DFT results

compound, space group, method, free-carrier plasma frequency [eV], root mean square (RMS) electron velocity on the Fermi surface [×10⁵ m/s], ρ_0 × λ [×10⁻¹⁶ Ω m²], min. plasma freq. [eV], largest principal value of ω_p [eV], resistivity–mean free path product along the best axis [×10⁻¹⁶ Ω m²]
ScCr2B6, Immm, DFT (r2SCAN), 3.33, 3.23, 15.2, 2.70, 3.77, 12.1
Sr₃Pt₂Cu₄, C2/m, DFT (r2SCAN), 3.90, 6.51, 21.9, 3.17, 4.63, 15.6
BaRh₃BAs, Cmcm, DFT (r2SCAN), 2.14, 3.46, 39.4, 1.47, 2.84, 24.9
Ba2NiCuAs2, P-6m2, DFT (r2SCAN), 2.89, 4.32, 29.8, 0.25, 3.54, 20.0